LDA predicts that a periodic (110) heterostructure of alternating BaTiO<sub>3</sub> and BaZrO<sub>3</sub> perovskite layers (alternating layers 2 and 2 cation planes thick, mechanically free) (remark: not checked against measurements) has a ΔE vs. 0.5 BaTiO<sub>3</sub> (perovskite) + 0.5 BaZrO<sub>3</sub> (perovskite) of 32.7 meV per formula unit.